harmonic transition-state theory on rev-vdW-DF2 gives the reaction SiH2Cl2* → SiHCl2* + H* on Si-terminated IrSi(011) (axes b < a < c) precovered with 4.4 PF3 per nm² (1.57 nm² cell) (remark: this method missed its lab check on clean surfaces' barriers) a log10 k_fwd (s⁻¹) at 200 °C of 4.8, a log10 k_fwd (s⁻¹) at 300 °C of 5.9, a log10 k_fwd (s⁻¹) at 400 °C of 6.7, a log₁₀(k_−1/s⁻¹), reverse step, per site with θ = 1 for each reacting adsorbate, T = 300 °C of 5.4 and a log10(s_r) at 300 °C, with s_r the reactive sticking coefficient without blocking by the layer of -7.5.
harmonic transition-state theory on RPBE//rev-vdW-DF2 predicts that the reaction Al(C2H5)(Cp)* → Al(C2H5)* + (Cp)* on Al/Cu-terminated θ-CuAl2(101) has a log10 k_fwd (s⁻¹) at 200 °C of 11.3, a log10 k_fwd (s⁻¹) at 300 °C of 11.6, a log10 k_fwd (s⁻¹) at 400 °C of 11.8 and a log₁₀(k_−1/s⁻¹), reverse step, per site with θ = 1 for each reacting adsorbate, T = 300 °C of 9.7.
harmonic transition-state theory on RPBE//rev-vdW-DF2 gives the reaction CH3C(CH2)C(CH3)CH3* → dmbd* + H* on Al/Ru-terminated RuAl(110) (dmbd: 2,3-dimethylbutadiene) a log10 k_fwd (s⁻¹) at 200 °C of 11.3, a log10 k_fwd (s⁻¹) at 300 °C of 11.5, a log10 k_fwd (s⁻¹) at 400 °C of 11.6 and a log₁₀(k_−1/s⁻¹), reverse step, per site with θ = 1 for each reacting adsorbate, T = 300 °C of 7.4.
harmonic transition-state theory on RPBE//rev-vdW-DF2 gives the reaction Hf(CH3)2Cp2* → Hf(CH2)(CH3)Cp2* + H* on Si-terminated HfSi(210) (axes b < c < a) a log10 k_fwd (s⁻¹) at 200 °C of 1.4, a log10 k_fwd (s⁻¹) at 300 °C of 3.4, a log10 k_fwd (s⁻¹) at 400 °C of 4.8, a log₁₀(k_−1/s⁻¹), reverse step, per site with θ = 1 for each reacting adsorbate, T = 300 °C of 8.0 and a log₁₀ of the surface reaction probability per collision from the gas phase at 300 °C of -15.5.
harmonic transition-state theory on RPBE//rev-vdW-DF2 gives the reaction Rh(acac)(cod)* → Rh(cyclo[CH2CH2CHCHCH2CHCHCH])(acac)* + H* on Rh(100) (acac: acetylacetonate, cod: 1,5-cyclooctadiene) a log10 k_fwd (s⁻¹) at 200 °C of 5.8, a log10 k_fwd (s⁻¹) at 300 °C of 7.0, a log10 k_fwd (s⁻¹) at 400 °C of 7.9, a log₁₀(k_−1/s⁻¹), reverse step, per site with θ = 1 for each reacting adsorbate, T = 300 °C of 6.8 and a log₁₀ of the surface reaction probability per collision from the gas phase at 300 °C of -12.5.
harmonic transition-state theory on r2SCAN+rVV10//rev-vdW-DF2 predicts that the loss of one H atom from adsorbed (CH₃)₂NNH₂ to the Mo(110) surface, leaving CH₃N(CH₂)NH₂* and H*, at a CH₂CHCH₂ precoverage of 2.7 per nm² (1.12 nm² surface supercell) (remark: the same calculation in rev-vdW-DF2 missed its lab check on clean surfaces' barriers; may be too fast, as any rise to the separated fragments isn't counted) has a log10 k_fwd (s⁻¹) at 200 °C of 9.0, a log10 k_fwd (s⁻¹) at 300 °C of 9.5 and a log10 k_fwd (s⁻¹) at 400 °C of 9.8.
harmonic transition-state theory on rev-vdW-DF2 predicts that Si₃H₈* → SiH₃SiH₂* + SiH₃* over NiSi(111) terminated by Ni and Si, CO precoverage 8.6 nm⁻² (1.16 nm² surface supercell) (remark: this method missed its lab check on clean surfaces' barriers; the surface itself rearranges; the barrier may be too high, as the path starts above the reactants' lowest state; the layer rearranges into a higher form than its reference, and a lower one may exist) has a log10 k_fwd (s⁻¹) at 200 °C of -24.1, a log10 k_fwd (s⁻¹) at 300 °C of -18.0 and a log10 k_fwd (s⁻¹) at 400 °C of -13.7.
harmonic transition-state theory on rev-vdW-DF2 gives the reaction AlI₃* → AlI₂* + I* on Al-terminated Al₃Ti(110) precovered with 3.6 N(CH₃)₂ per nm² (1.4 nm² surface supercell) (remark: this method missed its lab check on clean surfaces' barriers; the layer rearranges into a higher form than its reference, and a lower one may exist; the barrier may be too high, as the path starts above the reactants' lowest state; the saddle has no imaginary mode on a rigid slab; may be too fast, as any rise to the separated fragments isn't counted) a log10 k_fwd (s⁻¹) at 200 °C of 0.5, a log10 k_fwd (s⁻¹) at 300 °C of 2.5 and a log10 k_fwd (s⁻¹) at 400 °C of 3.9.
harmonic transition-state theory on RPBE//rev-vdW-DF2 gives the reaction CH3CH2CH2CH3* → CH3CH2CH2CH2* + H* on Co/Si-terminated CoSi2(110) (remark: the reactant is unbound in this method, so this means little) a log10 k_fwd (s⁻¹) at 200 °C of 0.6, a log10 k_fwd (s⁻¹) at 300 °C of 2.6 and a log10 k_fwd (s⁻¹) at 400 °C of 4.0.
harmonic transition-state theory on r2SCAN+rVV10//rev-vdW-DF2 gives CH₂NH* dissociating to CH₂* + NH* on Al/Cu-terminated η2 CuAl(001) in the b < c < a axis convention (remark: the same calculation in rev-vdW-DF2 missed its lab check on barriers) a log10 k_fwd (s⁻¹) at 200 °C of -4.2, a log10 k_fwd (s⁻¹) at 300 °C of -1.0, a log10 k_fwd (s⁻¹) at 400 °C of 1.3, a log₁₀(k_−1/s⁻¹), reverse step, per site with θ = 1 for each reacting adsorbate, T = 300 °C of -0.7 and a log₁₀ of the surface reaction probability per collision from the gas phase at 300 °C of -0.3.
harmonic transition-state theory on RPBE//rev-vdW-DF2 gives the reaction CH3CH2CH2CH3* → CH3CH2CH2CH2* + H* on Si/Ti-terminated C54-TiSi2(131) (axes a < b < c) (remark: the barrier may be too low, as DFT didn't follow the whole path; the reactant is unbound in this method, so this means little) a log10 k_fwd (s⁻¹) at 200 °C of 3.6, a log10 k_fwd (s⁻¹) at 300 °C of 5.1 and a log10 k_fwd (s⁻¹) at 400 °C of 6.3.
harmonic transition-state theory on rev-vdW-DF2 predicts that the reaction Mo((CH3)3CN)2(N(CH3)2)2* → Mo((CH3)3CN)2(CH3NCH2)(N(CH3)2)* + H* on Mo/Si-terminated tetragonal MoSi2(110) (remark: this method missed its lab check on barriers) has a log10 k_fwd (s⁻¹) at 200 °C of 9.9, a log10 k_fwd (s⁻¹) at 300 °C of 10.5, a log10 k_fwd (s⁻¹) at 400 °C of 10.9, a log₁₀(k_−1/s⁻¹), reverse step, per site with θ = 1 for each reacting adsorbate, T = 300 °C of 9.0 and a log₁₀ of the surface reaction probability per collision from the gas phase at 300 °C of 0.0.
harmonic transition-state theory on optB88-vdW//rev-vdW-DF2 predicts that dissociation of adsorbed CH₂CHCH into CHCHCH* and H* on Al-terminated Ni₂Al₃(101̄1) (remark: the same calculation in rev-vdW-DF2 missed its lab check on barriers) has a log10 k_fwd (s⁻¹) at 200 °C of 3.4, a log10 k_fwd (s⁻¹) at 300 °C of 5.1, a log10 k_fwd (s⁻¹) at 400 °C of 6.3 and a log₁₀(k_−1/s⁻¹), reverse step, per site with θ = 1 for each reacting adsorbate, T = 300 °C of 1.2.
harmonic transition-state theory on r2SCAN+rVV10//rev-vdW-DF2 predicts that Ir–CF₃C(O)CC(CF₃)O bond cleavage in adsorbed Ir(CF₃C(O)CC(CF₃)O) on Ir(100), with both fragments staying adsorbed (remark: the same calculation in rev-vdW-DF2 missed its lab check on barriers) has a log10 k_fwd (s⁻¹) at 200 °C of 2.0, a log10 k_fwd (s⁻¹) at 300 °C of 4.0, a log10 k_fwd (s⁻¹) at 400 °C of 5.4 and a log₁₀(k_−1/s⁻¹), reverse step, per site with θ = 1 for each reacting adsorbate, T = 300 °C of 3.3.
harmonic transition-state theory on optB88-vdW//rev-vdW-DF2 gives the step HCOOH* → CHOH* + O* on DMPD-precovered Ru(0001) (1.3 DMPD/nm²) (1.59 nm² cell, dmpd: 2,4-dimethylpentadienyl) (remark: the same calculation in rev-vdW-DF2 missed its lab check on clean surfaces' barriers) a log10 k_fwd (s⁻¹) at 200 °C of 5.2, a log10 k_fwd (s⁻¹) at 300 °C of 6.4 and a log10 k_fwd (s⁻¹) at 400 °C of 7.3.
harmonic transition-state theory on RPBE//rev-vdW-DF2 gives the reaction Zr(MeCp)(CH3)* → Zr(MeCp)* + CH3* on Si-terminated ZrSi2(021) (axes c < a < b) a log10 k_fwd (s⁻¹) at 200 °C of 11.9, a log10 k_fwd (s⁻¹) at 300 °C of 12.1, a log10 k_fwd (s⁻¹) at 400 °C of 12.3 and a log₁₀(k_−1/s⁻¹), reverse step, per site with θ = 1 for each reacting adsorbate, T = 300 °C of 1.0.